Calculated properties

Li$_{3}$Ag$_{15}$IBr$_{17}$ [P31m] by r2SCAN+D4 => volume 28.3 Å³/atom
RbHfTa$_{16}$Bi$_{2}$ [P4mm] by DFT-r2SCAN => volume 20.2 Å³/atom